Calculated properties

1. the reaction Ru(C2H5)Cp(CO)2* → Ru(C2H4)Cp(CO)2* + H* on Ru(10-11): harmonic transition-state theory on optB88-vdW//rev-vdW-DF2 (remark: the same calculation in rev-vdW-DF2 missed its lab check on barriers; a ligand is bound by another atom than usual) log10 of the backward rate constant in s⁻¹ (300 °C, per site at unit coverages) -9.1
2. HfO2 in the tetragonal P42/nmc structure with Mg replacing 3.12% of the cations, charge-balanced by vacancies on 1.56% of the O sites, polar-phase (001) in-plane lattice, ε_∥ = -1%, this phase in its lowest-energy epitaxial orientation, single quasirandom Hf31MgO63 supercell: r²SCAN+rVV10 (remark: not checked against measurements; the tetragonal cell is distorted, and is tetragonal only on average) mean optical permittivity 4.67
3. bare Ge(100) p(2×2) surface with tilted dimers, Mo atom (in ClMoO2; bonded to 2 O and Cl, and to 2 Ge of the surface) of the adsorbed product of the step MoO2Cl2 → MoO2Cl* + Cl*, 0.78 nm⁻² coverage: PBEsol ΔSCF on r²SCAN+rVV10 geometries (remark: its lab check passed, but had no case like this; its calibration, in a metal, may not carry over; the product may have lower forms; less sure, as electrons probably drifted into a level that the hole pulls down; less sure for a transition metal in a compound) core-level Mo 3d5/2 binding energy (from the vacuum level of the adsorbate-free surface, calibrated to one measured line) 234.58 eV
4. neutral Ti atom interacting with a neutral Ge atom in vacuum, lowest-lying state found, central collision (b = 0), energy in the centre-of-mass frame: scalar-relativistic LDA (remark: not checked against measurements) distance of closest approach (at 1000 eV) 0.529 Å, distance of closest approach (at 3000 eV) 0.3683 Å
5. α-cristobalite SiO2(101) with 4.9 single silanols per nm², etch step (*CH2)(*O)2SiF + H2O(g) → (*CH2)(*O)SiF(OH) + *OH (H2O breaking the Si-O back bond; CH2 in place of one of the site's O neighbours), 1.63 nm² cell: HSE06-D3(BJ)//r²SCAN+rVV10 with a ωB97M-V cluster correction (remark: r2SCAN+rVV10 missed its lab check on barriers; a higher saddle may lie on the way) activation barrier (from the adsorbed state) 1.78 eV, transition-state energy (relative to the separated reactants) 1.16 eV, reverse barrier 1.17 eV
6. wet-chemical Ge-H bond oxidation by aqueous H2O2 in a GeH(SiH3)F-H cluster representing SiGe, extra explicit H2O: 3, etchant: 1 mol/L, reaction type: multistep oxidation: ωB97M-V/SMD//B3LYP-D4 (remark: this method missed its lab check; probably too high, as this functional overestimates saddles with a long O-O bond; ωB97M-V's barriers for Ge and SiGe are far above those from measured etch rates) Gibbs energy barrier at 25 °C (largest rise from the reactants or any minimum reached first) 140.9 kJ/mol, log10 of the Eyring rate per bond in s⁻¹ (25 °C, 1 mol/L of etchant) -11.9, log10 of the second-order Eyring rate constant per bond in L mol⁻¹ s⁻¹ (25 °C, dilute limit) -11.9
7. Ir4YB4 (P42/n), structure optimized with r2SCAN: r²SCAN + Boltzmann transport with a constant mean free path (remark: not checked against measurements) transverse orbital magnetoresistance Δρ/ρ (averaged over three axes, with field times mean free path at 100 T nm) 2.5 %, transverse orbital magnetoresistance Δρ/ρ (averaged over three axes, with field times mean free path at 1000 T nm) 59 %, longitudinal orbital magnetoresistance Δρ/ρ (averaged over three axes, with field times mean free path at 100 T nm) 1.1 %, longitudinal orbital magnetoresistance Δρ/ρ (averaged over three axes, with field times mean free path at 1000 T nm) 29 %
8. gaseous GeH(OH)3, name: trihydroxygermane: CCSD(T)//ωB97X-D3(BJ) (remark: not checked against measurements) vertical ionization energy 11.82 eV, adiabatic ionization energy 10.91 eV
9. o-hafnium oxide (Pca21), B_i migration, path: the lowest for long-range travel along one line, charge -1: HSE06 (remark: not checked against measurements) migration barrier 1.35 eV
10. indium zinc oxide (amorphous, 1 In per 1 Zn), O atom (bonded to 1 In and 3 Zn; 3.06 Å from the defect) at interstitial H (charge +1; as a hydroxyl; nearest metals Zn at 2.5 Å, Zn at 2.6 Å, Zn at 2.6 Å, Zn at 2.7 Å and Zn at 2.7 Å): r²SCAN (remark: such values missed their lab check; a learned potential made the glass; the structure isn't a minimum in HSE06; includes a lasting rearrangement of the glass) quadrupole coupling C_Q of ¹⁷O 1.83 MHz, field-gradient asymmetry η 0.48
11. electron-impact ion-pair formation from gas-phase FeO(OH)2 yielding FeO(OH)⁺ and OH⁻: ωB97M-V//ωB97X-D3(BJ) (remark: not checked against measurements) thermochemical threshold energy at 0 K 10.85 eV
12. gaseous SeOBr⁺, singlet, cation of: bromooxoselenium: ωB97X-D3(BJ) Se-O distance 1.571 Å, Se-Br distance 2.209 Å, Br-Se-O angle 108 degrees